Computed values

| Formula | Case | Theory | Remark | Decadic logarithm of the unimolecular rate constant (s⁻¹) for reaction of the adsorbed complex at 300 °C | Decadic logarithm of the unimolecular rate constant (s⁻¹) for reaction of the adsorbed complex at 400 °C |
|---|---|---|---|---|---|
| α-cristobalite SiO2(101) with 4.9 single silanols per nm² | reaction O-SiH3* + HCOOH → O-SiH2(O2CH)* + H2 (co-reactant's ligand exchange; following O-H* + SiH3(NiPr2) → O-SiH3* + HNiPr2; the grafted Si is bonded to one O of the surface), 1.63 nm² cell | transition-state theory on RPBE//r²SCAN+rVV10 | r2SCAN+rVV10 missed its lab check on barriers | -0.9 | 0.9 |